Calculated properties

crystal & symmetry & theory & average partial charge on silicon by Bader partitioning [e] & average partial charge on carbon by Bader partitioning [e] & average partial charge on hydrogen by Bader partitioning [e] \\
\hline
C$_{12}$H$_{24}$Si$_{3}$ & No. 43 & r2SCAN+rVV10 & 2.97 & -0.80 & 0.03 \\